Simulation summary

ScHfFeRu (F-43m) by r2SCAN => net moment 0.00 μB/atom